DFT results

Calculations on Zr2CoRh (space group Pmc21) with DFT-r2SCAN yield a max. atomic-sphere spin moment ms of 0.83 μB and an energy change from the most favourable altermagnetic order to the most favourable competing order of -18 meV per magnetic atom.